Simulation summary

DFT (r2SCAN) gives an isolated [110] wire in vacuum, 0.77 nm in diameter, of TaP [I4₁md, No. 109] (wire stoichiometry Ta₇P₇, 14 atoms in the 1D unit cell) (remark: not checked against measurements; partly reconstructed from the ideal cut) an energy ΔE above the bulk crystalline phase (T = 0 K) of 0.960 eV/atom and an energy relative to bulk, normalised to the nominal surface area (T = 0 K) of 1.89 J m⁻².